DFT results

[RPBE on r2SCAN+rVV10 geometries] ferroelectric o-phase (Pca21) HfO2 (001) layer between two grounded Ta-terminated TaC (111) contacts, tFE = 8 cation layers, B1-TaC strained to the FE lattice, abrupt monodomain model, P vs. cubic fluorite (remark: the same calculation in r2SCAN+rVV10 missed its lab check; includes any change in the interface's bonding): switching-induced shift of the electron injection barrier (P away from minus toward the electrode) = -0.60 eV
[PBEsol on r2SCAN+rVV10 geometries] short-circuited metal-insulator-metal stack (metal: W(110), insulator: wurtzite Al0.67Sc0.33N(0001)), 8 cation monolayers, alloy ordered with zigzag chains of the minor cation, misfit taken up by straining the bcc W, atomically abrupt interfaces, no domain walls (remark: the same calculation in r2SCAN+rVV10 missed its lab check; includes any change in the interface's bonding): switching-induced shift of the electron injection barrier (P away from minus toward the electrode) = -0.47 eV
[PBEsol with a finer k-mesh on r2SCAN+rVV10 geometries] short-circuited metal-insulator-metal stack (metal: Pt(111), insulator: wurtzite Al0.67Sc0.33N(0001)), 8 cation planes thick, ordered alloy with zigzag chains of the rarer cation, fcc Pt strained to fit the film, single domain, with 1 N added for each outermost cation at its top interface, at the bottom electrode (remark: the same calculation in r2SCAN+rVV10 missed its lab check; an interface reacted; includes any change in the interface's bonding): switching-induced shift of the electron injection barrier (P away from minus toward the electrode) = -0.34 eV
[PBEsol on r2SCAN+rVV10 geometries] WN(0001)/w-GaN(0001)/WN(0001) junction in short circuit with W termination of both electrodes, 8 cation planes thick, NiAs-type WN strained to fit the film, single domain (remark: the same calculation in r2SCAN+rVV10 missed its lab check; an interface reacted; carriers spilled into the film in r2SCAN+rVV10, so barriers and fields reflect a pinned band edge, not the interface; includes any change in the interface's bonding): switching-induced shift of the electron injection barrier (P away from minus toward the electrode) = -0.52 eV